Calculated properties

With BEEF-vdW on rev-vdW-DF2 geometries, we obtain for an ordered monolayer of the thiol C6H5F9S (R-SH → RS* + ½ H2, R = 1H,1H,2H,2H-perfluorohexyl) on unmodified gold (111) (remark: this kind of calculation missed its lab check; without the metal adatoms that real thiolates bind; without the herringbone reconstruction) a most favourable monolayer density in terms of energy per molecule (of 2.29, 2.75 and 3.43) of 3.43 molecules/nm².